| compound | case | functional | remark | segregation energy from a substitutional site in bulk NiSi2 (negative if bound) [eV] |
|---|---|---|---|---|
| Ru substituting for Si at the Σ5 (310)[001] symmetric tilt grain boundary in fluorite NiSi2 | substituting on the most compressed Si site, one solute atom per 0.92 nm² | r²SCAN | not checked against measurements | 1.13 |
| Sb in place of Si at the coincidence phase boundary where Si-terminated NiSi2(111) meets Si-terminated 3C-SiC(111) | solute on an Si site 2.4 Å from the interface, one per 1.13 nm², 9:13 cell match, 13.9° rotation, SiC strain 2.9% and 2.9% | r²SCAN | not checked against measurements; an idealized interface, with no sites tried inside the SiC | -0.28 |